Simulation summary

monoclinic hafnium oxide, Mg replacing Hf neighboring Ti replacing Hf, charge -1, spin 1/2, about C1 symmetry, nucleus: O with 1 Mg at 2.16 Å and 2 Hf at 2.17 to 2.23 Å, with the most spin
functional: HSE
remark: this charge is never the stable one
isotropic ¹⁷O hyperfine coupling a: -44.6 MHz
axial ¹⁷O hyperfine coupling b (A∥ = a + 2b): -126 MHz
quadrupole coupling eQVzz/h of ¹⁷O: -14.7 MHz
field-gradient asymmetry η: 0.08
net spin on the atom (in its Voronoi cell): 0.852 electrons
net s spin on the atom (in its PAW sphere): 0.012 electrons

beta-Ga2O3 (C2/m), Li on Ga's site next to Si on Ga's site, charge 0, spin 1/2, on the Ga site with 4 O at a mean 1.84 Å and the Ga site with 4 O at a mean 1.84 Å, about C1 symmetry, nucleus: O with 2 Ga at 1.89 to 2.01 Å and 1 Li at 1.99 Å, with the most spin
functional: DD-PBE0 on HSE06 geometries
isotropic ¹⁷O hyperfine coupling a: -59.4 MHz
axial ¹⁷O hyperfine coupling b (A∥ = a + 2b): -129 MHz
quadrupole coupling eQVzz/h of ¹⁷O: -12.8 MHz
net spin on the atom (in its Voronoi cell): 0.847 electrons

α-alumina (R3̄c), Y replacing Al neighboring an O vacancy, charge +1, spin 1/2, about C1 symmetry, nucleus: O with 4 Al at 1.91 to 1.98 Å, 4.24 Å from the atom with the most spin
functional: HSE
isotropic ¹⁷O hyperfine coupling a: -24.3 MHz
axial ¹⁷O hyperfine coupling b (A∥ = a + 2b): -4.21 MHz
quadrupole coupling eQVzz/h of ¹⁷O: 2.90 MHz
field-gradient asymmetry η: 0.34
net spin on the atom (in its Voronoi cell): 0.033 electrons
net s spin on the atom (in its PAW sphere): 0.003 electrons

α-quartz silica, Te replacing O, charge +1, spin 1/2, about C1 symmetry, nucleus: O with 2 Si at 1.60 to 1.62 Å, 3.07 Å from the atom with the most spin
functional: PBEsol on HSE06 geometries
isotropic ¹⁷O hyperfine coupling a: -5.07 MHz
axial ¹⁷O hyperfine coupling b (A∥ = a + 2b): -4.15 MHz
quadrupole coupling eQVzz/h of ¹⁷O: -4.64 MHz
net spin on the atom (in its Voronoi cell): 0.029 electrons

rutile germanium dioxide, Fe replacing Ge, charge -1, spin 5/2, about D2h symmetry, nucleus: O with 2 Ge at 1.83 Å and 1 Fe at 1.99 Å, 1.99 Å from the atom with the most spin, mean of 2 alike
functional: HSE
isotropic ¹⁷O hyperfine coupling a: -16.1 MHz
axial ¹⁷O hyperfine coupling b (A∥ = a + 2b): -2.26 MHz
quadrupole coupling eQVzz/h of ¹⁷O: 6.88 MHz
field-gradient asymmetry η: 0.51
net spin on the atom (in its Voronoi cell): 0.082 electrons
net s spin on the atom (in its PAW sphere): 0.009 electrons

monoclinic zirconia (P2₁/c), N replacing O neighboring N replacing O, charge -1, spin 1/2, on the O site with 4 Zr at a mean 2.21 Å and the O site with 4 Zr at a mean 2.21 Å, about Ci symmetry, nucleus: O with 4 Zr at 2.15 to 2.26 Å, 2.73 Å from the atom with the most spin, mean of 2 alike
functional: HSE
remark: this charge is never the stable one
isotropic ¹⁷O hyperfine coupling a: -0.90 MHz
axial ¹⁷O hyperfine coupling b (A∥ = a + 2b): -1.14 MHz
quadrupole coupling eQVzz/h of ¹⁷O: -0.73 MHz
field-gradient asymmetry η: 0.63
net spin on the atom (in its Voronoi cell): 0.004 electrons
net p spin on the atom (in its PAW sphere): 0.005 electrons

antiferrodistortive strontium titanate, Rh replacing Ti, charge +1, spin 1, about C1 symmetry, nucleus: O with 1 Rh at 1.86 Å, 1 Ti at 2.16 Å and 2 Sr at 2.69 Å, 1.86 Å from the atom with the most spin
functional: HSE
remark: some of the distortion may be the host's own
isotropic ¹⁷O hyperfine coupling a: -12.5 MHz
axial ¹⁷O hyperfine coupling b (A∥ = a + 2b): 13.8 MHz
quadrupole coupling eQVzz/h of ¹⁷O: -3.68 MHz
field-gradient asymmetry η: 0.05
net spin on the atom (in its Voronoi cell): 0.331 electrons
net s spin on the atom (in its PAW sphere): 0.005 electrons

bixbyite indium oxide, Cd replacing In, charge +1, spin 1, on the In site with 6 O at a mean 2.19 Å, about C2 symmetry, nucleus: O with 3 In at 2.16 to 2.19 Å and 1 Cd at 2.25 Å, 2.84 Å from the atom with the most spin, mean of 2 alike
functional: HSE
remark: a lower, rearranged state exists
isotropic ¹⁷O hyperfine coupling a: -6.00 MHz
axial ¹⁷O hyperfine coupling b (A∥ = a + 2b): -10.0 MHz
quadrupole coupling eQVzz/h of ¹⁷O: -2.32 MHz
field-gradient asymmetry η: 0.82
net spin on the atom (in its Voronoi cell): 0.120 electrons
net s spin on the atom (in its PAW sphere): 0.003 electrons